DFT results

| crystal | space group | theory | result |
|---|---|---|---|
| ordered TiFeCoGa0.5Al0.5 | P-4m2, tetragonal | DFT-r2SCAN | nearest-neighbour Co–Al distance 2.49 Å; nearest-neighbour Ti–Co distance 2.49 Å; nearest-neighbour Ti–Fe distance 2.49 Å; nearest-neighbour Fe–Ga distance 2.50 Å |
| Y2MgAg4Al3 | P-4m2, tetragonal | DFT-r2SCAN | PDOS(EF) of yttrium 4d orbitals per eV per atom of Y 1.26; PDOS(EF) of silver 4d orbitals per eV per atom of Ag 0.079; PDOS(EF) of aluminum 3p orbitals per eV per atom of Al 0.75 |